Computed values

Within r2SCAN+rVV10, Ag2 P1 Sr8 (C2/m) is found to have a saturation magnetization of 0.021 T and a spin polarisation P(E_F) of -19 %.
Ag2 Cr2 Rh1 S6 (C2/m) was studied in r2SCAN meta-GGA, where its saturation magnetization equals 0.26 T and its spin polarisation P(E_F) equals 96 %.
Rh3In2Sn (P-3m1) was studied in r2SCAN meta-GGA, where its saturation magnetization equals 0.086 T and its spin polarisation P(E_F) equals -13 %.
Within r2SCAN meta-GGA, HfCuAg (P4/nmm) is found to have a saturation magnetization of 0.080 T and a spin polarisation P(E_F) of 0.0 %.
Cl15 Os1 Th6 (Im-3m) was studied in r2SCAN+rVV10, where its saturation magnetization equals 0.017 T and its spin polarisation P(E_F) equals -99 %.
Co6 Ru1 Sc12 (Im-3) was studied in r2SCAN meta-GGA, where its saturation magnetization equals 0.040 T and its spin polarisation P(E_F) equals -28 %.
Y4Ga3Al (Pmm2) was studied in r2SCAN meta-GGA, where its saturation magnetization equals 0.061 T and its spin polarisation P(E_F) equals 36 %.
Pt1 Rh3 Sr2 (R-3m) was studied in r2SCAN meta-GGA, where its saturation magnetization equals 0.018 T and its spin polarisation P(E_F) equals -22 %.
Cl6 Fr1 Ir1 (R-3m) was studied in r2SCAN+rVV10, where its saturation magnetization equals 0.10 T and its spin polarisation P(E_F) equals -100 %.
Cr1 Ge1 Pd14 (P4/mmm) was studied in r2SCAN meta-GGA, where its saturation magnetization equals 0.15 T and its spin polarisation P(E_F) equals 24 %.
Within r2SCAN meta-GGA, Ba1 In1 Mg2 Rh1 (P4/mmm) is found to have a saturation magnetization of 0.039 T and a spin polarisation P(E_F) of 34 %.
La4 O2 S12 Ti5 (Amm2) was studied in r2SCAN meta-GGA, where its saturation magnetization equals 0.051 T.
Pa1 S8 Ti4 (R-3m) was studied in r2SCAN meta-GGA, where its saturation magnetization equals 0.046 T and its spin polarisation P(E_F) equals 8 %.
Ni1 S6 Ti3 (R-3) was studied in r2SCAN meta-GGA, where its saturation magnetization equals 0.019 T and its spin polarisation P(E_F) equals -57 %.
In2 N1 Ti6 (I4/mmm) was studied in r2SCAN meta-GGA, where its saturation magnetization equals 0.22 T and its spin polarisation P(E_F) equals -53 %.
Within r2SCAN meta-GGA, Y8Pd2Pt (C2/m) is found to have a saturation magnetization of 0.026 T and a spin polarisation P(E_F) of 3 %.